Simulation summary

(010) TaTeI$_{3}$ surface [C2/c, #15]; r2SCAN; specific surface energy 0.02 J m⁻²